{"compound": "CaLaMg₄ intermetallic", "space_group": "F4̄3m", "method": "r²SCAN", "remark": "metallic, and in good metals electrons carry most of the heat", "K/G": 1.54, "longitudinal wave velocity [km/s]": 4.88, "transverse elastic wave velocity v_t [km/s]": 2.88, "v_m [km/s]": 3.19, "T_D [K]": 312, "minimum phonon thermal conductivity [W/(m·K)]": 0.64}
{"compound": "stannite Cu₂MnGeTe₄", "method": "r2SCAN+rVV10", "K/G": 2.54, "longitudinal wave velocity [km/s]": 3.77, "transverse elastic wave velocity v_t [km/s]": 1.92, "v_m [km/s]": 2.15, "T_D [K]": 212, "minimum phonon thermal conductivity [W/(m·K)]": 0.47}
{"compound": "Ca₂RhCuSn₄ intermetallic", "space_group": "Amm2", "method": "r²SCAN", "remark": "metallic, and in good metals electrons carry most of the heat", "K/G": 2.19, "longitudinal wave velocity [km/s]": 3.94, "transverse elastic wave velocity v_t [km/s]": 2.10, "v_m [km/s]": 2.34, "T_D [K]": 247, "minimum phonon thermal conductivity [W/(m·K)]": 0.57}
{"compound": "Y6BS5", "space_group": "C2/m", "method": "r²SCAN", "remark": "metallic, and in good metals electrons carry most of the heat", "K/G": 1.50, "longitudinal wave velocity [km/s]": 6.13, "transverse elastic wave velocity v_t [km/s]": 3.64, "v_m [km/s]": 4.03, "T_D [K]": 435, "minimum phonon thermal conductivity [W/(m·K)]": 0.98}
{"compound": "BiSn₄Te₂Se", "space_group": "P2/m", "method": "r2SCAN+rVV10", "remark": "metallic, and in good metals electrons carry most of the heat", "K/G": 2.33, "longitudinal wave velocity [km/s]": 3.38, "transverse elastic wave velocity v_t [km/s]": 1.76, "v_m [km/s]": 1.97, "T_D [K]": 189, "minimum phonon thermal conductivity [W/(m·K)]": 0.40}
{"compound": "Sc4Fe3Ga16", "space_group": "P4/mmm", "method": "r²SCAN", "remark": "metallic, and in good metals electrons carry most of the heat", "K/G": 1.81, "longitudinal wave velocity [km/s]": 5.03, "transverse elastic wave velocity v_t [km/s]": 2.84, "v_m [km/s]": 3.15, "T_D [K]": 370, "minimum phonon thermal conductivity [W/(m·K)]": 0.93}
{"compound": "Ba3In4Al2", "space_group": "C2/m", "method": "r²SCAN", "remark": "metallic, and in good metals electrons carry most of the heat", "K/G": 1.48, "longitudinal wave velocity [km/s]": 3.68, "transverse elastic wave velocity v_t [km/s]": 2.19, "v_m [km/s]": 2.43, "T_D [K]": 222, "minimum phonon thermal conductivity [W/(m·K)]": 0.42}
{"compound": "scandium tantalum tungsten carbide Sc₃Ta₂WC₆", "space_group": "C2/m", "method": "r²SCAN", "remark": "metallic, and in good metals electrons carry most of the heat", "K/G": 1.29, "longitudinal wave velocity [km/s]": 7.54, "transverse elastic wave velocity v_t [km/s]": 4.66, "v_m [km/s]": 5.14, "T_D [K]": 678, "minimum phonon thermal conductivity [W/(m·K)]": 1.8}